Calculated properties

K3La3S3TeSe2 (space group Cm); SCAN0 (remark: doubtful: it includes the strain energy of another functional's geometry); energy of mixing from KLaSSe and KLaSTe in the R3m structure 4.247 meV/atom